Computed values

According to transition-state theory on rev-vdW-DF2//r2SCAN+rVV10 (no better than guessing on published processes), the initial uptake of tetrakis(tert-butoxo)hafnium after the inhibitor (dimethylamino)trimethylsilane (100 Pa; a layer with a one-molecule gap in each cell wherever it stays) on clean Cu(111) surface versus an a-HfO2 surface with 6.7 OH groups per nm² (precursor partial pressure 10 Pa) (remark: this method missed its lab check on sticking probabilities; first steps on ideal surfaces, not a film's selectivity; one patch of a glass that a learned potential made; the limits are for a further step that takes 1 s or no time; this approach missed its lab check on selectivity; uptake on HfO2 is rough) has a lower limit of the common logarithm of the Cu(111)-to-HfO2 uptake-rate ratio at 250 °C of 8.6 and an upper estimate of log10 of the uptake rate on Cu(111) relative to HfO2 at 250 °C of 11.5.